We ran r2SCAN on Mo hopping between interstitial positions in hexagonal HfB2 (hafnium diboride) [P6/mmm] and found that its Bader charge on Mo at the saddle point is -0.04 e, its m_Mo at the TS is 0 μB, its V_rel (saddle point) is 27.8 Å³, its shortest Mo–B separation in the transition-state geometry is 1.98 angstrom and its shortest Mo–Hf separation in the transition-state geometry is 2.10 angstrom.
We ran r2SCAN on amorphous GeSe with one added Mo atom (q = +1, ensemble mean over amorphous models, lowest-energy site in each) (remark: a learned potential made the glass) and found that its Bader partial charge of molybdenum is 0.90 e and its M_tot is 1 μB.
We ran r²SCAN on r²SCAN+rVV10 geometries on a Mo atom (in Cl2MoO; bonded to O and 2 Cl, and to 3 Si and 2 Co of the surface) of reacted MoOCl4 (split into Cl2MoO (on Co and Si), Cl (on Si) and Cl (on Co and Si)) on adsorbate-free CoSi2(111) cut to expose an intact Si-Co-Si sandwich layer (at a coverage of 0.91/nm²) (remark: other products may be lower) and found that its ground-state QTAIM charge of Mo is 1.14 e, its net Bader charge of the core-ionized molybdenum atom, core-hole charge included is 0.66 e and its screening electrons gained by the adsorbate with the core hole (Bader count, which overstates charge transfer) is 1.36.
When a Mo atom (bonded to 6 F, and to O of the surface) of intact adsorbed MoF6 on hydroxylated m-HfO2(001) slab with 7.6 bridge-bonded OH per nm² of surface (at a coverage of 0.95/nm²) is calculated with r²SCAN on r²SCAN+rVV10 geometries (remark: at best metastable, as a reacted form is lower; less sure, as electrons probably drifted into a level that the hole pulls down), the net Bader charge of the core-ionized molybdenum atom, core-hole charge included is 2.78 e and the screening electrons gained by the adsorbate with the core hole (Bader count, which overstates charge transfer) is 0.67.
When Mo hopping between interstitial positions in cubic HfC (hafnium(IV) carbide) [Fm-3m] is calculated with r2SCAN, the Bader charge of Mo in the lowest-energy configuration is 0.94 e, the magnetic moment of Mo in the lowest-energy state is 0 μB, the ground-state relaxation volume is 27.8 Å³, the nearest molybdenum-carbon separation in the lowest-energy state is 1.98 angstrom and the nearest molybdenum-hafnium separation in the lowest-energy state is 2.47 angstrom.
When a surface Mo atom (bonded to 10 Mo, and to N of the adsorbate; 0.1 Å above the adsorbate-free surface's top heavy atom) beside intact adsorbed SiH3(NEt2) on bare (110)-oriented molybdenum surface (at a coverage of 0.89/nm²) is calculated with r²SCAN on r²SCAN+rVV10 geometries (remark: at best metastable, as a reacted form is lower), the ground-state QTAIM charge of Mo is 0.27 e and the net Bader charge of the core-ionized molybdenum atom, core-hole charge included is -0.19 e.
We ran r2SCAN on amorphous As2Se3 with one added Mo atom (q = +5, ensemble mean over amorphous models, lowest-energy site in each) (remark: a learned potential made the glass; the guest binds to a flaw of the glass in some cells) and found that its Bader partial charge of molybdenum is 1.19 e and its M_tot is 1 μB.
We ran r2SCAN on the Mo–N complex (Mo_In–N_O) in bixbyite diindium trioxide (charge +2, on the In site with 6 O at 2.13 to 2.23 Å, atom: Mo with 1 N at 1.75 Å and 5 O at 1.90 to 2.35 Å, part of the defect) and found that its Mo Bader charge q (ground state) is 2.59 e.
When a Mo atom (in Cl2MoO2; bonded to 2 O and 2 Cl, and to Ge of the surface) of reacted MoO2Cl2 (inserted into a surface Ge-Ge bond) on H-terminated Ge(100)-(2×1) (one H per dimer atom) (at a coverage of 0.78/nm²) is calculated with r²SCAN on r²SCAN+rVV10 geometries (remark: other products may be lower; less sure, as electrons probably drifted into a level that the hole pulls down), the net Bader charge of the core-ionized molybdenum atom, core-hole charge included is 1.76 e and the screening electrons gained by the adsorbate with the core hole (Bader count, which overstates charge transfer) is 0.79.
When an extra Mo atom in hydrogenated amorphous silicon carbonitride (SiCN:H) with 21% H (charge 0, mean over cells) is calculated with r2SCAN (remark: the glass is a bond-switching model), the atoms-in-molecules charge of Mo at the migration TS is 1.18 e, the net spin moment at the migration saddle point is 1 μB, the nearest-neighbour distance of Mo at the migration saddle point is 1.81 angstrom and the distortion energy of the amorphous matrix at the saddle point for migration is 3.70 eV.
When a Mo atom (in Cl4Mo; bonded to 4 Cl, and to 4 Pd of the surface) of the adsorbed product of the step MoCl5 → MoCl4* + Cl* on bare (111)-oriented palladium surface (at a coverage of 0.95/nm²) is calculated with r²SCAN on r²SCAN+rVV10 geometries (remark: may be in another magnetic state; the product may have lower forms), the ground-state QTAIM charge of Mo is 1.51 e and the Mo local magnetic moment (spin part, ground state) is -0.01 μB.
When amorphous Y2Si2O7 with one added Mo atom (q = +5, ensemble mean over amorphous models, lowest-energy site in each) is calculated with r2SCAN (remark: a learned potential made the glass), the Bader partial charge of molybdenum is 2.62 e and the M_tot is 1 μB.